Simulation summary

[HSE] monoclinic HfO2 (P21/c, no. 14), Si dopant on a Hf site complexed with a Ti dopant on a Hf site, charge -1, spin 1/2, about C1 symmetry, nucleus: O with 1 Ti at 2.12 Å and 3 Hf at 2.13 to 2.21 Å, 2.12 Å from the atom with the most spin: ¹⁷O Fermi contact term = 2.62 MHz, anisotropic ¹⁷O hyperfine coupling constant b (A∥ = a + 2b) = -2.29 MHz, ¹⁷O quadrupole coupling constant = -0.83 MHz, asymmetry of the EFG tensor = 0.35, integrated spin magnetization in the atom's Voronoi volume = 0.016 electrons, p-projected spin magnetization within the atom's PAW sphere = 0.002 electrons